Calculated properties

crystal & space group & system & theory & remark & result \\
\hline
indium monophosphide (InP) & - & Cu replacing In, total magnetic moment 1 μB for q = -1 and 0 μB for q = -2 & r2SCAN meta-GGA & such values missed their lab check & emission linewidth at 0 K for electron capture by the -1 charge state 0.11 eV; PL band width W(0 K) for hole capture by the -2 state 0.10 eV \\
InGaZnO4 & P2/m & Hf on In's site next to Zn on Ga's site, Ga and Zn ordered in rows, charge +1, spin 1/2, on the In site with 6 O at a mean 2.19 Å, about Cs symmetry, nucleus: Zn with 4 O at 1.96 to 1.99 Å, part of the defect, 2.64 Å from the atom with the most spin & DD-PBE0 on HSE06 geometries & - & quadrupole coupling constant of ⁶⁷Zn 3.50 MHz; N↑ − N↓ in the atom's Voronoi cell 0.003 electrons \\
α-Ga$_{2}$O$_{3}$:Ge (R-3c) with Ge_Ga on 3.12% of Ga sites, 1.3×10²¹ cm⁻³ & - & periodic dopants in charge state q = 0, undoped lattice parameters from r2SCAN, w/o SOC & TASK on r²SCAN geometries & not checked against measurements & penetration of the Fermi level into the conduction band of the impurity-free host with as many electrons in a uniform positive background 1.214 eV \\
unmodified NiAl (110) surface & - & ordered monolayer of the carboxylic acid C12H25NO2 (R-COOH → RCOO* + ½ H2, R = 11-aminoundecyl), Γ = 4.33 molecules nm⁻², 1/cell & r²SCAN+rVV10 on rev-vdW-DF2 geometries & this kind of calculation missed its lab check; such changes were mostly too negative & ΔWF upon coating -2.76 eV \\
titanium(III) nitride (TiN) & Fm$\bar{3}$m & ordered substitutional alloy with Fe occupying 1/8 of the Ti sites, neutral Ti7FeN8 cell of symmetry Fm-3m, in tension along [100], other stresses relaxed & r2SCAN meta-GGA & - & transverse strain ε$_{⊥}$ orthogonal to [010] and the load under an applied tensile strain of 15% -2.2 %; transverse strain ε$_{⊥}$ orthogonal to [010] and the load under an applied tensile strain of 17.5% -2.5 %; transverse strain ε$_{⊥}$ orthogonal to [010] and the load under an applied tensile strain of 20% -2.9 % \\
glassy Al$_{3}$O$_{3}$N & - & reaction Al-N + NH3 → Al-NH2 + H-N of one molecule with one Al-N bond, scission of one typical 1.92 Å bond, first shell of attacked Al: 2 O + 2 N, of departing N: 4 Al, Al–N–Al angles involving this bond 100°, 101° and 113° & transition-state theory on r²SCAN+rVV10 & not checked against measurements; a learned potential made the glass; other bonds change too; may be several orders of magnitude too high; the search is unsure in glasses with a metal; rough, as the saddle's unstable mode wasn't resolved; includes a lasting rearrangement of the glass; no tunnelling or back reaction & lg r at 25 °C (reaction frequency r per bond in s⁻¹, gas uptake equilibrated at 1 bar) -54.1 \\
Ta(110) clean surface & - & reaction F* + H* → HF (ligand's removal by adsorbed hydrogen; following HF → F* + H*), surface supercell of 1.23 nm² & r²SCAN+rVV10 & not checked against measurements & barrier height 2.95 eV; E$_{b}$,rev referenced to the adsorbed products 0.01 eV; overall kinetic barrier for reaction and desorption (largest cumulative climb between any state and a later one) 3.36 eV \\
a shorted capacitor of polar (Pca21) ZrO2 (001) between Ti-ended TiN(111) electrodes & - & 8 cation planes thick, rock-salt TiN strained to fit the film, abrupt single-domain model, polarization counted from cubic fluorite, with 1/2 F added for each outermost cation at its top interface & r²SCAN+rVV10 & not checked against measurements & ΔE (P$_{up}$ state minus P$_{down}$ state) -0.15 J/m^2; voltage on the top electrode that equalizes the depths of the two ferroelectric wells, to first order 0.15 V \\
aqueous peracetic acid–HF oxidation of the Si–Si bond of SiH$_{2}$F–SiH$_{3}$ as a molecular model of silicon & - & stepwise oxidation by 1 molar preassociated etchant with 3 added explicit waters & ωB97M-V/SMD//B3LYP-D4 & this method missed its lab check; the change with temperature is unreliable & Gibbs free energy barrier at 80 °C (largest rise from the reactants or any preceding minimum) 88.4 kJ mol⁻¹; log10 of the pseudo-first-order Eyring rate constant per bond in s⁻¹ at 80 °C and 1 mol/L preassociated etchant -0.2 \\
a-Ga-Zn-O (cation ratio Ga:Zn = 1:2) & - & Zn atom (bonded to 4 O; 3.94 Å from the defect) at an O vacancy (charge 0; the missing O was bonded to 3 Ga and 1 Zn; nearest metals Ga at 1.6 Å, Ga at 1.7 Å, Ga at 2.1 Å, Zn at 2.4 Å and Ga at 3.1 Å) & LAK on r²SCAN geometries & such values missed their lab check; a learned potential made the glass & ⁶⁷Zn quadrupolar coupling constant C_Q 23.6 MHz \\
(111) rs-SrO/rs-BaO SL & - & R$\bar{3}$m phase, 2/2 cation-layer periodicity, no external stress & DFT (PBEsol) & not checked against measurements & calculated energy band gap 2.32 eV \\
amorphous indium gallium zinc oxide (In:Ga:Zn = 4:2:3 in atomic ratio) with interstitial oxygen & - & at a site where it rests at charge 0 as a peroxide ion, with O bonded to In at 2.14 Å, In at 2.25 Å, In at 2.34 Å, and O bonded to In at 2.15 Å & HSE06 (relaxed in HSE06) & a learned potential made the glass; not checked against measurements, and a related check on crystals missed; one site in one model; includes a lasting rearrangement of the glass & effective correlation energy U_eff -0.70 eV \\